DFT results

At the hybrid DFT (HSE06) level, interstitial hydrogen in amorphous InGaZnO4 (number of atoms: 168, sample index: 8, Fermi level: CBM, reference: ½H2) (remark: a learned potential made the glass; not checked against measurements) shows a formation energy of the most favorable site in the +1 charge state of -1.03 eV, a formation energy at the most stable site in charge state -1 (hydride only at charge -1) of 0.80 eV and a most-stable-site formation energy (charge -1, OH plus two adjacent trapped electrons) of 0.27 eV. At the HISS level, the point defect As_Hf in baddeleyite-type hafnium oxide (spin magnetic moments of 1 and 0 μB in charge states -4 and -5, respectively) (remark: it has rearranged away from the named sites; one charge is never the lowest (negative U); an unsure charge correction; such values missed their lab check) shows a ΔE_rel at q = -4, initial geometry q = -5 of 0.93 eV, a Huang–Rhys factor in charge state -4, starting from the geometry of charge state -5 of 37, an effective phonon energy ħΩ in charge state -4, along the -4/-5 configuration coordinate of 19 meV, a ΔE_rel at q = -5, initial geometry q = -4 of 0.92 eV, a Huang–Rhys factor in charge state -5, starting from the geometry of charge state -4 of 36 and an effective phonon energy ħΩ in charge state -5, along the -4/-5 configuration coordinate of 20 meV. At the rev-vdW-DF2 level, the reaction Ru(C6H6)(tmm)* → Ru(CH2C(CH)CH2)(C6H6)* + H* on Ru(0001) precovered with 12.6 O per nm² (1.59 nm² cell, tmm: trimethylenemethane) (remark: the barrier may be too low, as DFT didn't follow the whole path) shows a C-H bond length in the transition state (breaking bond) of 1.51 Å, a magnitude of the imaginary vibrational wavenumber at the saddle point, slab kept rigid of 574 cm^-1, a net charge on the adsorbate at the saddle point (Bader partitioning) of 0.39 e and a ΔE_ZPE‡ for the forward reaction of -0.20 eV. At the r2SCAN+rVV10 level, the Ruddlesden-Popper phase Ca3Hf2O7 ((001) film at -2% biaxial strain, space group Cmc21, the ideal Ruddlesden-Popper cell's axes a ≤ b) (remark: not checked against measurements) shows a unit-cell dimension a of 3.923 Å, a cell parameter along the b axis of 3.923 Å, a unit-cell edge length c of 20.097 Å, a volume per formula unit of 154.64 Å^3 and an average bond angle at anions shared by neighboring octahedra of 146.0 degrees. According to transition-state theory on rev-vdW-DF2//r2SCAN+rVV10, the reaction [C6H3N3]H* + RuO4 → [C6H3N3]ORuO2(OH)* at a full inhibitor layer of benzotriazole (bound by benzotriazole + NH2* → C6H4N3* + NH3; 3.4 per nm²) on NH2/NH-terminated amorphous Si3N4 (4.3 NH2/nm², 4.3 NH/nm²) (1.16 nm² slab cell, gas phase at 10 Pa) (remark: not checked against measurements; its edge-sharing tetrahedra may be unusually reactive; one patch of a glass that a learned potential made; the slab has a lower form; with estimated vibrations) has an Arrhenius Ea of the reaction from the adsorbed state at 250 °C of 0.85 eV, a log10(k/s⁻¹) from the adsorbed state at 250 °C of 3.6, a decadic logarithm of the reverse reaction rate constant, k in s⁻¹, at 250 °C of -2.2 and a log10 of the reaction probability per surface collision at 250 °C of -8.0. According to DFT-PBEsol, the band of the Si-O stretch of OH bonded to Si (mixed with the motion of the slab's own bonds; the lower in wavenumber of 2 such; one mode per cell) at the reacting site before the step O-H* + Si(nPr)Cl3 → O-Si(nPr)Cl2* + HCl on OH-terminated amorphous SiO2 (4.1 OH nm⁻²) (cell area 1.5 nm²) (remark: such values missed their lab check in r2SCAN+rVV10; one small patch, and a learned potential made the glass; less sure, as it couples to atoms that were held) has a harmonic frequency of 899 cm^-1. According to optB88-vdW//rev-vdW-DF2, atomic Al adsorbed on Al/Sc-terminated Al3Sc(111) (remark: the same calculation in rev-vdW-DF2 missed its lab check) has a formation energy referenced to solid Al of -0.02 eV. According to r2SCAN + a Boltzmann size-effect model, Pd5AgP (P4/mmm) ((111) single crystal, in-plane transport perpendicular to [1-10], fully diffuse surface scattering (p = 0)) (remark: not checked against measurements; its bulk resistivity comes from a calculation that missed its lab check) has a resistivity of a 5 nm wide square wire at 295 K of 37.5 micro-ohm cm, a resistivity of a 10 nm wide square wire at 295 K of 24.0 micro-ohm cm and a resistivity of a 20 nm wide square wire at 295 K of 17.1 micro-ohm cm.